DFT results

crystal & system & theory & remark & result \\
\hline
SiMe3(NEt2) adsorbed on hydroxylated anatase TiO2(001), with 4.7 terminal OH per nm² & coverage 0.78 per nm², reacted: SiC7H20N (with H from the surface, unbound) & HSE06-D3//r2SCAN+rVV10 & not checked against measurements; the real surface's reconstruction is left out; other products may be lower & reactive adsorption energy from the gas (negative if exothermic) -1.36 eV \\
amorphous HfO$_{2}$ with 6.7 OH per 100 Å² of surface & reaction O-H* + Ru(tmm)(CO)3 → O-Ru(CO)3(tmm·H)* (Ru(tmm)(CO)3 = tricarbonyl(trimethylenemethane)ruthenium) at a full inhibitor layer of 3-hexyne (bound by hexyne + H* → C6H11*; 2.5 per nm²), less one molecule per cell,, at a gas pressure of 10 Pa, in a 1.19 nm² simulation cell & transition-state theory on r2SCAN+rVV10 & not checked against measurements; from a constrained structure, not a true saddle; one patch of a glass that a learned potential made; the true top may be higher; with estimated vibrations & Arrhenius activation energy of the reaction from the adsorbed state (250 °C) 1.35 eV; log10 of the prefactor of the reaction from the adsorbed state in s⁻¹ (250 °C) 11.9; log10 of the rate constant of the reaction from the adsorbed state in s⁻¹ (250 °C) -1.1; log10 of the reverse rate constant in s⁻¹ (250 °C) 5.2; log10 of the forward rate per site in s⁻¹, ignoring the reverse reaction (250 °C) -8.0 \\
(0001)-oriented β-Si$_{3}$N$_{4}$ capped with F and NH at respective areal densities of 6.0 and 6.0 per nm² & etch step (*N)2(*NH)SiF + H2O(g) → (*N)2SiF(OH)···*NH2 (H2O adding across the Si-N back bond (to *NH)), computational cell spanning 1.50 nm² in the surface plane & transition-state theory on r2SCAN+rVV10 & this method missed its lab check on barriers & log10 of the rate of crossing the barrier in s⁻¹ (from the gas at 1 Torr, per free site, 25 °C) -17.8; log10 of the rate of crossing the barrier in s⁻¹ (from the gas at 1 Torr, per free site, 250 °C) -9.4; log10 of the rate of crossing the barrier in s⁻¹ (from the gas at 1 Torr, per free site, 600 °C) -4.9; log10 of the rate constant of crossing the barrier in s⁻¹ (from the adsorbed state, 25 °C) -15.1; log10 of the rate constant of crossing the barrier in s⁻¹ (from the adsorbed state, 250 °C) -4.0; log10 of the rate constant of crossing the barrier in s⁻¹ (from the adsorbed state, 600 °C) 1.9 \\
an isolated pair of neutral V and Zr atoms & lowest electronic state found, classical scattering by the repulsive part of the potential, by centre-of-mass energy & scalar-relativistic CCSD(T) & not checked against measurements; less sure, as one determinant describes the pair poorly & momentum-transfer cross section (at 100 eV) 3.73 Å²; momentum-transfer cross section (at 300 eV) 2.39 Å²; momentum-transfer cross section (at 1000 eV) 1.32 Å²; momentum-transfer cross section (at 3000 eV) 0.660 Å² \\
bare Mo(110) surface & Cl atom (in Cl3Ti; bonded to Ti, and to 2 Mo of the surface; Cl-Ti 2.46 Å, Cl-surface Mo 2.56 to 2.87 Å) of the adsorbed product of the step TiCl4 → TiCl3* + Cl*, surface coverage 0.89 nm⁻² & r2SCAN ΔSCF on r2SCAN+rVV10 geometries & its lab check passed, but had no case like this; the product may have lower forms & core-level Cl 2p3/2 binding energy (from the Fermi level, calibrated to one measured line) 199.27 eV \\
amorphous SiO2 with 4.1 OH per nm² & reaction [C8H11O2Si]* + Mo(CO)6 → [C8H11O2Si]Mo(CO)5* + CO at a full inhibitor layer of trimethoxy(phenyl)silane (bound by SiPh(OMe)3 + H* → SiC8H11O2* + CH4O; 2.1 per nm²), 1.45 nm² cell, gas at 10 Pa & transition-state theory on r2SCAN+rVV10 & not checked against measurements; one patch of a glass that a learned potential made; the slab has a lower form; with estimated vibrations & log10 of the rate constant of desorption of the gaseous product in s⁻¹ (250 °C) 12.1; log10 of the reaction probability per collision (250 °C) -10.4 \\
metathesis reaction Si(CH$_{3}$)$_{4}$ + SiH$_{2}$Cl$_{2}$ → SiCl(CH$_{3}$)$_{3}$ + SiH$_{2}$ClCH$_{3}$ in the gas phase & - & transition-state theory with Eckart tunneling on ωB97M-V//ωB97X-D3(BJ) & not checked against measurements & log10 of the reaction probability per collision (100 °C, high-pressure limit) -36.6; log10 of the reaction probability per collision (200 °C, high-pressure limit) -30.0; log10 of the reaction probability per collision (300 °C, high-pressure limit) -25.8; log10 of the reaction probability per collision (400 °C, high-pressure limit) -22.7 \\
gas-phase dissociation YH(NHMe)2⁺ → Y(NHMe)2 + H⁺ & - & ωB97M-V//ωB97X-D3(BJ) & not checked against measurements & dissociation energy at 0 K 8.93 eV \\